Q: What does PBE0-D3(BJ)/SMD//B3LYP-D4 with no outer waters give for the aqueous conversion of [Ti(H2PO4)(OH)(H2O)4]⁺ (octahedral, doublet, ligand bound by 1 phosphoryl O, protonated at phosphoryl O ×2) to [Ti(H2PO4)(OH)(H2O)3]⁺ (square pyramidal, doublet, ligand bound by 1 phosphoryl O, protonated at phosphoryl O ×2) (balanced by liquid water; ligand, in any protonation state: phosphate) (remark: not checked against measurements)?
A: The standard free energy change ΔG° at 25 °C is 12.3 kJ/mol.

Task: estimate the PBE0-D3(BJ)/SMD//B3LYP-D4 with no outer waters result for the aqueous conversion of [Sn(NH3)(OH)(H2O)2]⁺ (distorted seesaw, singlet) to [Sn(NH3)(OH)(H2O)3]⁺ (square pyramidal, singlet) (balanced by liquid water) (remark: not checked against measurements).
Answer: standard free energy change ΔG° at 25 °C 16.9 kJ/mol

Task: estimate the r2SCAN-D4/SMD//B3LYP-D4 with no outer waters result for the aqueous conversion of [Ce(C4H5O6)(H2O)6]²⁺ (square antiprismatic, doublet, ligand bound by 1 alcohol OH and 1 carboxyl O, protonated at alcohol O, carboxyl O and coordinated alcohol O) to [Ce(C4H5O6)(H2O)6]²⁺ (capped square antiprismatic, doublet, ligand bound by 2 alcohol OH and 1 carboxyl O, protonated at carboxyl O and coordinated alcohol O ×2) (ligand, in any protonation state: L-tartrate) (remark: not checked against measurements; Ce's f orbital was held fixed, which can move it by several kJ/mol).
Answer: standard free energy change ΔG° at 25 °C 3.7 kJ/mol

Task: estimate the PBE0-D3(BJ)/SMD//B3LYP-D4 with no outer waters result for the aqueous conversion of [ScCl(H2O)5]²⁺ (octahedral, singlet) to [ScCl(H2O)7]²⁺ (square antiprismatic, singlet) (balanced by liquid water) (remark: not checked against measurements).
Answer: standard free energy change ΔG° at 25 °C 29.2 kJ/mol